transition-state theory on rev-vdW-DF2//r²SCAN+rVV10 run on amorphous SiO2 with 4.1 OH per nm², reaction OH* + PhCOOH → C7H5O2* + H2O (PhCOOH = benzoic acid), 1.45 nm² cell, gas at 10 Pa (remark: this method missed its lab check on sticking probabilities; an unconfirmed saddle; one patch of a glass that a learned potential made; the slab has a lower form; with estimated vibrations) finished: log₁₀ of the net reaction rate per surface site (s⁻¹) at 150 °C, side reactions ignored = 0.0, log₁₀ of the net reaction rate per surface site (s⁻¹) at 250 °C, side reactions ignored = 0.2, log₁₀ of the net reaction rate per surface site (s⁻¹) at 350 °C, side reactions ignored = 0.1, log₁₀ of the net reaction rate per surface site (s⁻¹) at 450 °C, side reactions ignored = 0.0
transition-state theory on optB88-vdW//r²SCAN+rVV10 run on amorphous Si3N4 with 4.3 NH2 and 4.3 NH per nm², reaction N-H* + HBpin → N-B(pin)* + H2 (HBpin = pinacolborane), 1.16 nm² cell, gas at 10 Pa (remark: r2SCAN+rVV10 missed its lab check on sticking probabilities; its edge-sharing tetrahedra may be unusually reactive; one patch of a glass that a learned potential made; the slab has a lower form) finished: log₁₀ of the net reaction rate per surface site (s⁻¹) at 150 °C, side reactions ignored = -1.7, log₁₀ of the net reaction rate per surface site (s⁻¹) at 250 °C, side reactions ignored = -1.8, log₁₀ of the net reaction rate per surface site (s⁻¹) at 350 °C, side reactions ignored = -1.8, log₁₀ of the net reaction rate per surface site (s⁻¹) at 450 °C, side reactions ignored = -1.8
transition-state theory on r²SCAN+rVV10 run on Si(100)-(2×1) with H-Si-Si-H surface dimers (one H per dimer atom), reaction Si-H* + Si2Cl6 → Si-Cl* + SiH(SiCl3)Cl2, 1.18 nm² cell, gas at 10 Pa (remark: this method missed its lab check on sticking probabilities) finished: log₁₀ of the net reaction rate per surface site (s⁻¹) at 150 °C, side reactions ignored = -13.9, log₁₀ of the net reaction rate per surface site (s⁻¹) at 250 °C, side reactions ignored = -11.4, log₁₀ of the net reaction rate per surface site (s⁻¹) at 350 °C, side reactions ignored = -9.6, log₁₀ of the net reaction rate per surface site (s⁻¹) at 450 °C, side reactions ignored = -8.4
transition-state theory on optB88-vdW//r²SCAN+rVV10 run on bare Cu(111), reaction [C4H8S]H* + RuO4 → [C4H8S]ORuO2(OH)* at a full inhibitor layer of butanethiol (bound by BuSH → C4H9S* + ½ H2; 6.1 per nm²), 1.48 nm² cell, gas at 10 Pa (remark: not checked against measurements; an unconfirmed saddle; the adsorbed precursor is ionized, so this holds only at about one per cell; with estimated vibrations) finished: log₁₀ of the net reaction rate per surface site (s⁻¹) at 150 °C, side reactions ignored = -3.9, log₁₀ of the net reaction rate per surface site (s⁻¹) at 250 °C, side reactions ignored = -3.1, log₁₀ of the net reaction rate per surface site (s⁻¹) at 350 °C, side reactions ignored = -4.0
transition-state theory on optB88-vdW//r²SCAN+rVV10 run on clean (0001) facet of Ru, reaction [C2H3O2]* + AlMe2(OiPr) → Me* + [C2H3O2]AlMe(OiPr)* (AlMe2(OiPr) = isopropoxodimethylaluminium) at a full inhibitor layer of acetic acid (bound by AcOH → C2H3O2* + ½ H2; 7.6 per nm²), 1.57 nm² cell, gas at 10 Pa (remark: not checked against measurements; the product can fall back, so it assumes a further step that takes 1 s; with estimated vibrations) finished: log₁₀ of the net reaction rate per surface site (s⁻¹) at 150 °C, side reactions ignored = -12.2, log₁₀ of the net reaction rate per surface site (s⁻¹) at 250 °C, side reactions ignored = -10.4, log₁₀ of the net reaction rate per surface site (s⁻¹) at 350 °C, side reactions ignored = -9.9
transition-state theory on r²SCAN+rVV10 run on amorphous TiO2 with 4.1 OH per nm², carrying the product of O-H* + Ru(tmm)(CO)3 → O-Ru(CO)3(tmm·H)*, reaction Ru(CO)3(tmm·H)* + H2 → RuH(CO)3(tmm·H)* + H* (with that H on an atom that held the fragment, and then RuC7H8O3 leaves to the gas), 1.46 nm² cell, gas at 10 Pa (remark: not checked against measurements; a lower path may exist; an upper limit; one patch of a glass that a learned potential made) finished: log₁₀ of the net reaction rate per surface site (s⁻¹) at 150 °C, side reactions ignored = -10.7, log₁₀ of the net reaction rate per surface site (s⁻¹) at 250 °C, side reactions ignored = -8.0, log₁₀ of the net reaction rate per surface site (s⁻¹) at 350 °C, side reactions ignored = -6.2, log₁₀ of the net reaction rate per surface site (s⁻¹) at 450 °C, side reactions ignored = -4.9
transition-state theory on r²SCAN+rVV10 run on clean (110) facet of W, reaction [C4H4S]* + Mo(CO)6 → [C4H4S]Mo(CO)5* + CO at a full inhibitor layer of thiophene (bound by thiophene → C4H4S*; 2.7 per nm²), 1.48 nm² cell, gas at 10 Pa (remark: not checked against measurements; from a constrained structure, not a true saddle; other bonds change too; the top may be a constrained point on the way into the layer; with estimated vibrations) finished: log₁₀ of the net reaction rate per surface site (s⁻¹) at 150 °C, side reactions ignored = -3.3, log₁₀ of the net reaction rate per surface site (s⁻¹) at 250 °C, side reactions ignored = -3.1, log₁₀ of the net reaction rate per surface site (s⁻¹) at 350 °C, side reactions ignored = -2.9
transition-state theory on rev-vdW-DF2//r²SCAN+rVV10 run on clean (110) facet of Mo, reaction Mo-[C5H13O2Si]* + MoO2Cl2 → Mo-MoOCl2(O[C5H13O2Si])* at a full inhibitor layer of trimethoxy(propyl)silane (bound by Si(nPr)(OMe)3 → SiC5H13O2* + CH2O* + ½ H2; 2.0 per nm²), 1.54 nm² cell, gas at 10 Pa (remark: not checked against measurements; from a constrained structure, not a true saddle; the adsorbed precursor is ionized, so this holds only at about one per cell; the product can fall back, so it assumes a further step that takes 1 s; the top may be a constrained point on the way into the layer; with estimated vibrations) finished: log₁₀ of the net reaction rate per surface site (s⁻¹) at 250 °C, side reactions ignored = 1.9, log₁₀ of the net reaction rate per surface site (s⁻¹) at 400 °C, side reactions ignored = -1.6, log₁₀ of the net reaction rate per surface site (s⁻¹) at 550 °C, side reactions ignored = -3.9
transition-state theory on optB88-vdW//r²SCAN+rVV10 run on bare Co(0001), reaction Ru(EtCp)2 → Ru(EtCp)* + EtCp* (Ru(EtCp)2 = bis(ethylcyclopentadienyl)ruthenium) at a full inhibitor layer of butanethiol (bound by BuSH → C4H9S* + ½ H2; 6.1 per nm²), 1.47 nm² cell, gas at 10 Pa (remark: not checked against measurements; a surface atom is drawn up, over an unknown barrier; from a constrained structure, not a true saddle; the final products' energy is unknown; the top may be a constrained point on the way into the layer; with estimated vibrations) finished: log₁₀ of the net reaction rate per surface site (s⁻¹) at 150 °C, side reactions ignored = -48.4, log₁₀ of the net reaction rate per surface site (s⁻¹) at 250 °C, side reactions ignored = -39.4, log₁₀ of the net reaction rate per surface site (s⁻¹) at 350 °C, side reactions ignored = -33.2
transition-state theory on HSE06-D3(BJ)//r²SCAN+rVV10 run on OH-terminated amorphous HfO₂ (6.7 OH nm⁻²), reaction HfCl4 → HfCl3* + Cl* at a full inhibitor layer of 2,2,6,6-tetramethyl-3,5-heptanedione (enol) (bound by Hthd + OH* → C11H19O2* + H2O; 1.7 per nm²), 1.19 nm² cell, gas at 10 Pa (remark: not checked against measurements; from a constrained structure, not a true saddle; in the adsorbed product the ligand only bridges to the surface; one patch of a glass that a learned potential made; the product can fall back, so it assumes a further step that takes 1 s; the top may be a constrained point on the way into the layer; with estimated vibrations) finished: log₁₀ of the net reaction rate per surface site (s⁻¹) at 150 °C, side reactions ignored = -9.9, log₁₀ of the net reaction rate per surface site (s⁻¹) at 250 °C, side reactions ignored = -8.2, log₁₀ of the net reaction rate per surface site (s⁻¹) at 350 °C, side reactions ignored = -7.1
transition-state theory on r²SCAN+rVV10 run on OH-terminated amorphous Al₂O₃ (7.2 OH nm⁻²), reaction O-H* + Mo(PhEt)2 → O-Mo(PhEt)(PhEt·H)* (Mo(PhEt)2 = bis(ethylbenzene)molybdenum) at a full inhibitor layer of bis(dimethylamino)dimethylsilane (bound by SiMe2(NMe2)2 + H* → SiC4H12N* + C2H7N; 1.8 per nm²), less one molecule per cell,, 1.11 nm² cell, gas at 10 Pa (remark: not checked against measurements; an unconfirmed saddle; crowded by its periodic images; one patch of a glass that a learned potential made; the product can fall back, so it assumes a further step that takes 1 s; the slab has a lower form; with estimated vibrations) finished: log₁₀ of the net reaction rate per surface site (s⁻¹) at 150 °C, side reactions ignored = -15.9, log₁₀ of the net reaction rate per surface site (s⁻¹) at 250 °C, side reactions ignored = -15.5, log₁₀ of the net reaction rate per surface site (s⁻¹) at 350 °C, side reactions ignored = -15.6
transition-state theory on optB88-vdW//r²SCAN+rVV10 run on clean (001) surface of C54-type TiSi₂, reaction MoO2Cl2 → MoO2Cl* + Cl* at a full inhibitor layer of ethanol (bound by EtOH → C2H5O* + H*; 5.1 per nm²), 1.57 nm² cell, gas at 10 Pa (remark: not checked against measurements; from a constrained structure, not a true saddle; the product can fall back, so it assumes a further step that takes 1 s; the slab has a lower form; the top may be a constrained point on the way into the layer; with estimated vibrations) finished: log₁₀ of the net reaction rate per surface site (s⁻¹) at 250 °C, side reactions ignored = -2.4, log₁₀ of the net reaction rate per surface site (s⁻¹) at 400 °C, side reactions ignored = -5.0, log₁₀ of the net reaction rate per surface site (s⁻¹) at 550 °C, side reactions ignored = -6.6
transition-state theory on ωB97M-V//r²SCAN+rVV10 run on model native oxide of W: a-WO₃, 4.1 OH nm⁻², reaction [C2H3O2]* + MoO2Cl2 → Cl* + [C2H3O2]MoO2Cl at a full inhibitor layer of acetic acid (bound by AcOH + OH* → C2H3O2* + H2O; 3.4 per nm²), 1.46 nm² cell, gas at 10 Pa (remark: not checked against measurements; one patch of a glass that a learned potential made; with estimated vibrations) finished: log₁₀ of the net reaction rate per surface site (s⁻¹) at 250 °C, side reactions ignored = -11.1, log₁₀ of the net reaction rate per surface site (s⁻¹) at 400 °C, side reactions ignored = -8.8, log₁₀ of the net reaction rate per surface site (s⁻¹) at 550 °C, side reactions ignored = -7.3
transition-state theory on rev-vdW-DF2//r²SCAN+rVV10 run on bare TiN(100), reaction Ru(dmbd)(CO)3 → Ru(CO)3* + dmbd* (Ru(dmbd)(CO)3 = tricarbonyl(2,3-dimethylbutadiene)ruthenium) at a full inhibitor layer of ethanol (bound by EtOH → C2H5O* + ½ H2; 6.7 per nm²), 1.78 nm² cell, gas at 10 Pa (remark: not checked against measurements; from a constrained structure, not a true saddle; the final products' energy is unknown; with estimated vibrations) finished: log₁₀ of the net reaction rate per surface site (s⁻¹) at 150 °C, side reactions ignored = -55.8, log₁₀ of the net reaction rate per surface site (s⁻¹) at 250 °C, side reactions ignored = -45.8, log₁₀ of the net reaction rate per surface site (s⁻¹) at 350 °C, side reactions ignored = -39.0
transition-state theory on r²SCAN+rVV10 run on clean (111) facet of Pt, reaction Ru(tmm)(CO)3 → Ru(tmm)(CO)2* + CO* (Ru(tmm)(CO)3 = tricarbonyl(trimethylenemethane)ruthenium) at a full inhibitor layer of acetylacetone (enol) (bound by Hacac → C5H7O2* + ½ H2; 2.4 per nm²), 1.67 nm² cell, gas at 10 Pa (remark: not checked against measurements; a higher saddle may lie on the way; from a constrained structure, not a true saddle; with estimated vibrations) finished: log₁₀ of the net reaction rate per surface site (s⁻¹) at 150 °C, side reactions ignored = -25.1, log₁₀ of the net reaction rate per surface site (s⁻¹) at 250 °C, side reactions ignored = -20.7, log₁₀ of the net reaction rate per surface site (s⁻¹) at 350 °C, side reactions ignored = -17.6
transition-state theory on HSE06-D3(BJ)//r²SCAN+rVV10 run on Cu2O(100) with 5.6 bridging OH per nm² (a model of copper's native oxide), reaction [C4H9S]* + HfCl4 → Cl* + [C4H9S]HfCl3 at a full inhibitor layer of butanethiol (bound by BuSH + OH* → C4H9S* + H2O; 5.6 per nm²), less one molecule per cell,, 1.43 nm² cell, gas at 10 Pa (remark: not checked against measurements; from a constrained structure, not a true saddle; the true top may be higher; with estimated vibrations) finished: log₁₀ of the net reaction rate per surface site (s⁻¹) at 150 °C, side reactions ignored = -20.3, log₁₀ of the net reaction rate per surface site (s⁻¹) at 250 °C, side reactions ignored = -16.5, log₁₀ of the net reaction rate per surface site (s⁻¹) at 350 °C, side reactions ignored = -13.9